{"compound": "trigonal C1 Cl2 Ho2", "space_group": "P3̄m1", "method": "BSE on r2SCAN", "Cl K-edge linear dichroism [Mb]": 0.05, "energy of the first Cl K-edge peak below the conduction band minimum (BSE) [eV]": -3.2}